hydroxylated α-cristobalite SiO2(101) (single silanols, 4.9 OH/nm²), band of the bend of OH bonded to Al (mixed with the motion of the slab's own bonds; the lower in wavenumber of 2 such; one mode per cell) at the reacting site before the step Al-O-H* + HfCl4 → Al-O-HfCl3* + HCl (earlier: AlMe3 monomer binds at O-H and loses Me as CH4, then H2O replaces the grafted group's Me with OH, releasing CH4 (twice)), 1.6 nm² per periodic cell | rev-vdW-DF2 (remark: such values missed their lab check in r2SCAN+rVV10; less sure, as it couples to atoms that were held) | harmonic frequency ω: 686 cm⁻¹